When a silicon vacancy defect in 4H-silicon carbide (4H polytype, charge -2, spin 1, on the quasi-cubic site of Si, about Cs symmetry, nucleus: Si with 4 C at 1.82 to 1.90 Å, 4.89 Å from the atom with the most spin, mean of 2 alike) is calculated with r2SCAN on HSE06 geometries (remark: not fully relaxed; the isotropic part lacks core polarization), the isotropic ²⁹Si hyperfine coupling a is 10.6 MHz and the axial ²⁹Si hyperfine coupling b (A∥ = a + 2b) is -0.27 MHz.
When yttrium on the silicon site in beta-silicon nitride (charge +1, spin 1, about Cs symmetry, nucleus: Si with 4 N at 1.70 to 1.78 Å, 1.78 Å from the atom with the most spin) is calculated with r2SCAN on HSE06 geometries (remark: the isotropic part lacks core polarization), the isotropic ²⁹Si hyperfine coupling a is 22.0 MHz and the axial ²⁹Si hyperfine coupling b (A∥ = a + 2b) is -0.53 MHz.
We ran PBEsol on HSE06 geometries on a pair made of an interstitial hydrogen atom and an interstitial fluorine atom in alpha-quartz silica (P3_221, no. 154) (charge -1, spin 1/2, about C1 symmetry, nucleus: Si with 4 O at 1.66 to 1.72 Å and 1 F at 1.70 Å, 2.18 Å from the atom with the most spin) (remark: this charge is never the stable one; the isotropic part lacks core polarization) and found that its isotropic ²⁹Si hyperfine coupling a is 13.9 MHz and its axial ²⁹Si hyperfine coupling b (A∥ = a + 2b) is -1.06 MHz.
We ran r2SCAN on HSE06 geometries on a pair made of an interstitial chromium atom and a substitutional boron dopant in Si (silicon) (charge +1, spin 2, about Cs symmetry, nucleus: Si with 4 Si at 2.36 to 2.42 Å and 1 Cr at 2.82 Å, 2.82 Å from the atom with the most spin, mean of 2 alike) (remark: the isotropic part lacks core polarization) and found that its isotropic ²⁹Si hyperfine coupling a is -1.80 MHz and its axial ²⁹Si hyperfine coupling b (A∥ = a + 2b) is -1.79 MHz.
We ran DFT-HSE06 on a nitrogen antisite on the oxygen site in sinoite (disilicon dinitride oxide) (charge 0, spin 1/2, about Cs symmetry, nucleus: Si with 1 O at 1.62 Å and 3 N at 1.72 Å, 4.17 Å from the atom with the most spin, mean of 2 alike) (remark: the isotropic part lacks core polarization) and found that its isotropic ²⁹Si hyperfine coupling a is -4.50 MHz and its axial ²⁹Si hyperfine coupling b (A∥ = a + 2b) is -0.64 MHz.
We ran PBEsol on HSE06 geometries on an interstitial carbon atom in zinc-blende Si0.5Ge0.5 (an ordered alloy, charge +1, spin 1/2, about C2v symmetry, nucleus: Si with 4 Ge at 2.33 to 2.41 Å, 3.49 Å from the atom with the most spin, mean of 2 alike) (remark: sensitive to the k-mesh; rough, as it's sensitive to the k-mesh; the isotropic part lacks core polarization) and found that its isotropic ²⁹Si hyperfine coupling a is -22.8 MHz and its axial ²⁹Si hyperfine coupling b (A∥ = a + 2b) is -1.34 MHz.